Computed values

compound, symmetry, functional, imaginary dielectric function ε_2 (interband only) at 0.5 eV, imaginary dielectric function ε_2 (interband only) at 0.75 eV, imaginary dielectric function ε_2 (interband only) at 1 eV, imaginary dielectric function ε_2 (interband only) at 1.25 eV, imaginary dielectric function ε_2 (interband only) at 1.5 eV, imaginary dielectric function ε_2 (interband only) at 2 eV
NbAu2Zn, P4/mmm, DFT (r2SCAN), 48, 37, 24, 17, 12, 13
Ca5Au2Ge, "I4/mcm, tetragonal", DFT (r2SCAN), 84, 42, 25, 14, 11, 16